Calculated properties

* C2 Hf4 N3 Ti1 (Immm), (010) surface plane, 9.0-Å-thick slab: DFT (r2SCAN) density of states within about 0.2 eV of the Fermi energy 0.231 states/eV per atom